Calculated properties

With LAK on r²SCAN geometries, we obtain for a Ga atom (neighbours O at 1.83, 1.83 and 1.88 Å; H at 1.62 and 2.17 Å; nearest metal Ga at 3.05 Å; 1.62 Å from the defect) at an O vacancy holding two H (charge 0; as two H on metals; the missing O was bonded to 3 Ga; nearest metals Ga at 1.7 Å, Ga at 1.9 Å, Ga at 2.3 Å, Ga at 3.3 Å and Ga at 3.4 Å) in amorphous Ga-Zn oxide (Ga:Zn = 5:1) (remark: such values missed their lab check; a learned potential made the glass) a ⁷¹Ga C_Q of 18.8 MHz and an asymmetry ηQ of the quadrupole coupling tensor of 0.47.